Formula; Space group; System; Functional; Remark; Result
near-interface O dangling bond back-bonded to two Hf for amorphous HfO2 on monolayer MoS2; -; 1.2 Å into the amorphous HfO2 from interface 1, Fermi level at the VBM of monolayer MoS2, against H2 molecules; HISS; "one site in one model; not checked against measurements"; "formation energy from the H-passivated site (charge +1) 2.45 eV; formation energy from the H-passivated site (charge 0) 3.05 eV; formation energy from the H-passivated site (charge -1) 3.24 eV"
hexagonal zirconium; P6_3/mmc; prismatic edge ⟨a⟩ dislocation, 1/3⟨11-20⟩ dislocation on (1-100), line parallel to [0001], dipole separation 25 Å under periodic boundary conditions; DFT-PBEsol; "not checked against measurements; includes a splitting whose width the cell sets"; core energy (core radius b) 0.265 eV/Å